Computed values

formula & symmetry & functional & E_f [eV per atom] \\
\hline
trigonal InAl3SbAs3 & P3m1, trigonal & r²SCAN & -0.45 \\
tetragonal Ba4LiZn & P4/mmm, tetragonal & r²SCAN & -0.05 \\